hexagonal In3I2Br (space group P-6m2)
functional: DFT (LDA)
electron band mass: 0.34 m₀

Ge4SSe3 (space group Pm), at 1 GPa
functional: rev-vdW-DF2
electron band mass: 0.22 m₀

YAl2InN4 (space group I-4m2)
functional: DFT-PBEsol
electron band mass: 0.16 m₀

orthorhombic Ba3ZrTi2O9 (space group Amm2), under biaxial strain of -1% in the (001) plane
functional: DFT (LDA)
electron band mass: 0.59 m₀

Sn3GeO8 (space group P2), +1% uniaxial strain along [010]
functional: DFT-PBEsol
electron band mass: 0.17 m₀

ZrSnO4, sheet
functional: DFT (LDA)
electron band mass: 0.36 m₀

alpha-Ge3N4
functional: DFT-PBE
electron band mass: 0.24 m₀

InSn2NbO6 (space group P4/mmm)
functional: DFT (r2SCAN)
remark: doubtful
electron band mass: 0.46 m₀

CrI2 (space group P21), +4.5% biaxial strain in the (010) plane
functional: PBE+D3(BJ)
electron band mass: 1.08 m₀

Li2BiVO6 (space group R3)
functional: DFT-PBE
electron band mass: 1.11 m₀

Ge3Si3N8 (space group R-3m), +1% biaxial strain in the (0001) plane
functional: RPBE
electron band mass: 0.30 m₀

orthorhombic ordered Ga0.75Al0.25P (space group Amm2)
functional: PW91
electron band mass: 0.23 m₀

trigonal ordered Mg0.25Zn0.75O (space group P3m1), 3 GPa
functional: DFT-PBEsol
electron band mass: 0.21 m₀

InBN2 (space group R3m)
functional: DFT-PBE
electron band mass: 0.15 m₀

trigonal ordered MoS0.25Se1.75 (space group P3m1), under biaxial strain of -0.8% in the (0001) plane
functional: optB88-vdW
electron band mass: 0.57 m₀

alpha-quartz SiO2 (space group P3221), +2% uniaxial strain along [0001]
functional: PW91
electron band mass: 0.51 m₀
measured: SiO2 (amorphous): electron mass 0.5 m_e (film, tunnelling effective mass, thermally grown thin oxide, Fowler-Nordheim tunnelling)